Calculated properties

Task: estimate the HSE06 on r2SCAN geometries result for Mg on Al's site at the threading edge (a-type) dislocation in AlN in P63mc (Burgers vector 1/3⟨11-20⟩, line along [0001], glide plane (1-100), core structure: 4 ring, one defect per 10.0 Å of line) (remark: not checked against measurements).
Answer: most stable charge state (at the core, Fermi level at mid-gap) -1 e, most stable charge state (in the bulk, Fermi level at mid-gap) -1 e, transition level above the bulk valence band (0/-1, at the core) 1.30 eV and transition level above the bulk valence band (0/-1, in the bulk) 0.65 eV

Task: estimate the HSE06 on r2SCAN geometries result for hydrogen interstitial at the P-core 90-degree Shockley partial in InP in F-43m (Burgers vector 1/6⟨112⟩, line along ⟨110⟩, glide plane (111), core structure: glide set, with the double-period reconstruction, one defect per 16.7 Å of line) (remark: not checked against measurements).
Answer: most stable charge state (at the core, Fermi level at mid-gap) -1 e, most stable charge state (in the bulk, Fermi level at mid-gap) 1 e and transition level above the bulk valence band (+1/-1, in the bulk) 1.33 eV

Q: What does r2SCAN give for an extra Ir atom in amorphous Si3N4 (Fermi level at mid-gap) (remark: not checked against measurements; a learned potential made the glass; no lower charge was tried; the guest binds to a flaw of the glass in some cells)?
A: The most stable charge state is -1 e.

Q: What does DD-PBE0 on r2SCAN geometries give for an interstitial Mo solute atom in amorphous Si:H with c_H = 10 at.% (Fermi level at mid-gap) (remark: not checked against measurements; a learned potential made the glass; no lower charge was tried)?
A: The most stable charge state is 0.00 e.

Q: What does HSE06 on r2SCAN geometries give for C-site N at an a-type TED in SiC in P6_3mc (4H polytype, Burgers vector 1/3⟨11-20⟩, line along [0001], glide plane (1-100), lowest core structure found, one defect per 10.1 Å of line) (remark: not checked against measurements)?
A: The most stable charge state (at the core, Fermi level at mid-gap) is -1 e, the most stable charge state (in the bulk, Fermi level at mid-gap) is 1 e, the transition level above the bulk valence band (+1/0, at the core) is 1.18 eV and the transition level above the bulk valence band (0/-1, at the core) is 1.52 eV.

Task: estimate the PBEsol on r2SCAN geometries result for an added tin atom in amorphous SiOₓ at x = 1.5 (Fermi level at mid-gap) (remark: not checked against measurements; the glass is a bond-switching model; no lower charge was tried; charge or spin leaves the guest in some cells).
Answer: most stable charge state 0.00 e

Q: What does DD-PBE0 on r2SCAN geometries give for interstitial Li in amorphous Ta3N5 (Fermi level at mid-gap) (remark: not checked against measurements; a learned potential made the glass)?
A: The most stable charge state is 1 e.

Q: What does HSE06 on r2SCAN geometries give for Mg_Ga at the Ga core of the Lomer edge dislocation in GaAs in F-43m (Burgers vector 1/2⟨110⟩, line along ⟨110⟩, glide plane (001), core structure: 5/7 ring, one defect per 16.0 Å of line) (remark: not checked against measurements; the crystal between the cell's cores is strongly sheared)?
A: The most stable charge state (at the core, Fermi level 47% of the way up the gap) is -1 e and the most stable charge state (in the bulk, Fermi level 47% of the way up the gap) is -1 e.

Q: What does r2SCAN+rVV10 on r2SCAN geometries give for an extra La atom in phosphosilicate glass with one P to eight Si (Fermi level at mid-gap) (remark: not checked against measurements; the glass is a bond-switching model)?
A: The most stable charge state is 1 e.

Q: What does HSE06 on r2SCAN geometries give for interstitial Al in amorphous Zr2Al2O7 (Fermi level at mid-gap) (remark: not checked against measurements; a learned potential made the glass)?
A: The most stable charge state is 3 e.

Task: estimate the HSE06 on r2SCAN geometries result for an extra Mo atom in amorphous HfAl2O5 (Fermi level at mid-gap) (remark: not checked against measurements; a learned potential made the glass; a higher charge may be more stable).
Answer: most stable charge state 3 e

Task: estimate the HSE06 on r2SCAN geometries result for an extra Na atom in FSG dielectric (SiOF) (7% F) (Fermi level at mid-gap) (remark: not checked against measurements; the glass is a bond-switching model).
Answer: most stable charge state 1 e